Calculated properties

Crystal; Case; Theory; Remark; Thermochemical onset at 0 K [eV]
gas-phase dissociative electron attachment e⁻ + MeNO2 → CH2NO2⁻ + H; parent molecule: nitromethane; CCSD(T)//ωB97X-D3(BJ); not checked against measurements; 1.85
gas-phase ion-pair formation e⁻ + Ga(CH2tBu)Cl2 → GaCl2⁻ + CH2tBu⁺ (rearranged) + e⁻; -; ωB97M-V//ωB97X-D3(BJ); not checked against measurements; 6.41
CO⁺ + CoCl + 2e⁻ fragmentation channel of gas-phase CoCl(CO) under electron impact; -; CCSD(T)//ωB97X-D3(BJ); "not checked against measurements; spin-contaminated"; 16.02
electron-induced ion-pair dissociation of gaseous HfCl4(PH3) into PH3⁺ and HfCl4⁻; -; ωB97M-V//ωB97X-D3(BJ); not checked against measurements; 9.04
the gas-phase dissociative ionization e⁻ + SnMe(CF3) → Sn(CF3) + CH3⁺ + 2 e⁻; -; r2SCAN-D4//ωB97X-D3(BJ); not checked against measurements; 12.38
dissociative attachment process e + BCl(NH3) → Cl⁻ + B(NH3) in the gas phase; -; ωB97M-V//ωB97X-D3(BJ); not checked against measurements; 1.42
the gas-phase dissociative electron attachment e⁻ + Co(SiCl3)(CO)4 → Co(CO)4⁻ + SiCl3; -; ωB97M-V//ωB97X-D3(BJ); "not checked against measurements; far from the other functionals; the double hybrid and the other functionals disagree"; 0.28
the gas-phase dissociative ionization e⁻ + SiFCl → SiCl + F⁺ + 2 e⁻; -; PBE0-D3(BJ)//ωB97X-D3(BJ); not checked against measurements; 23.56
OH⁺ + TaCl4 + 2e⁻ fragmentation channel of gas-phase TaCl4(OH) under electron impact; -; r2SCAN-D4//ωB97X-D3(BJ); not checked against measurements; 17.41
the gas-phase dissociative electron attachment e⁻ + TMDSO → (CH3)2SiHOSiH(CH2)CH3⁻ + H; parent molecule: 1,1,3,3-tetramethyldisiloxane; PBE0-D3(BJ)//ωB97X-D3(BJ); not checked against measurements; 2.94
electron-induced dipolar dissociation of gaseous BiH2 into H⁻ and BiH⁺; -; B2GP-PLYP-D3(BJ)//ωB97X-D3(BJ); not checked against measurements; 9.56
the gas-phase dissociative ionization e⁻ + 4-MeOC6H4NH2 → C6H6N⁺ (SMILES Nc1cc[c]cc1) + OCH3 + 2 e⁻; parent molecule: 4-methoxyaniline; PBE0-D3(BJ)//ωB97X-D3(BJ); -; 11.65
the gas-phase dissociative ionization e⁻ + GaCl3(OH2) → GaCl2(OH2)⁺ + Cl + 2 e⁻; -; B2GP-PLYP-D3(BJ)//ωB97X-D3(BJ); not checked against measurements; 11.25
CHF2⁻ + CF2 channel of dissociative attachment to CHF2CF2 in the gas phase; parent molecule: 1,1,2,2-tetrafluoroethyl radical; PBE0-D3(BJ)//ωB97X-D3(BJ); not checked against measurements; 2.03
electron-induced dipolar dissociation of gaseous ClF2 into F⁻ and ClF⁺; -; B2GP-PLYP-D3(BJ)//ωB97X-D3(BJ); not checked against measurements; 9.85
gas-phase dissociative ionization e⁻ + As(tBu) → As⁺ + tBu + 2 e⁻; -; r2SCAN-D4//ωB97X-D3(BJ); "not checked against measurements; an atom's spin-orbit lowering may be too small"; 11.91